Computed values

Crystal & Symmetry & Functional & Formation energy per atom [eV atom⁻¹] \\
\hline
Ga$_3$Al$_2$As$_5$ & R3m & PET-OMAD-S (machine-learned potential) & -0.36 \\